La4NiPt3Sn2 in Cm / DFT-PBEsol / near-Fermi-level density of states (DOS, window half-width ≈ 0.2 eV): 0.683 states/eV per atom